| compound | space group | functional | result | lab value |
|---|---|---|---|---|
| Lu1 Te3 | #63 | optB86b-vdW | D_calc 7.96 g/cm³; energy relative to competing phases -3 meV atom⁻¹; DOS at EF 0.25 per eV per atom | - |
| Ga1 Hf4 N2 | #63 | PBEsol | D_calc 13.11 g/cm³; energy relative to competing phases 39 meV atom⁻¹; DOS at EF 0.33 per eV per atom | - |
| Cd1 Li1 O2 Rb1 | #12 | r2SCAN | D_calc 5.01 g/cm³; energy relative to competing phases 3 meV atom⁻¹; cohesion energy 3.29 eV/atom | - |
| MgIrB | Pnma | r2SCAN+rVV10 | D_calc 10.18 g/cm³; energy relative to competing phases 99 meV atom⁻¹; cohesion energy 5.61 eV/atom; DOS at EF 0.26 per eV per atom | - |
| Ag7 Sn1 | #225 | r2SCAN+rVV10 | D_calc 10.30 g/cm³; energy relative to competing phases 2 meV atom⁻¹; cohesion energy 3.20 eV/atom; DOS at EF 0.20 per eV per atom | - |
| BaPdTeO6 | P312 | r2SCAN | D_calc 5.63 g/cm³; energy relative to competing phases -63 meV atom⁻¹; cohesion energy 4.34 eV/atom | - |
| Ge3N4 | P31c | r2SCAN+rVV10 | D_calc 5.27 g/cm³; energy relative to competing phases -199 meV atom⁻¹; cohesion energy 4.71 eV/atom | density 5.25 g/cm³ (α) |
| hcp Dy | - | r2SCAN | D_calc 8.36 g/cm³; DOS at EF 0.867 per eV per atom | density 8.55 g/cm³ (hcp, 293 K) |
| B2 Ge1 O6 Pb1 | #148 | r2SCAN+rVV10 | D_calc 6.05 g/cm³; energy relative to competing phases 34 meV atom⁻¹; cohesion energy 5.85 eV/atom | - |
| Ag16 Cd7 Cr1 O32 Si8 | #5 | r2SCAN | D_calc 6.45 g/cm³; energy relative to competing phases 108 meV atom⁻¹; cohesion energy 4.39 eV/atom | - |
| Ir3 Tc1 | #194 | r2SCAN | D_calc 19.81 g/cm³; energy relative to competing phases 24 meV atom⁻¹; cohesion energy 7.08 eV/atom; DOS at EF 0.90 per eV per atom | - |
| ordered ScMg0.75Zn0.25 | #123 | r2SCAN | D_calc 3.00 g/cm³; energy relative to competing phases 10 meV atom⁻¹; cohesion energy 2.96 eV/atom; DOS at EF 0.83 per eV per atom | - |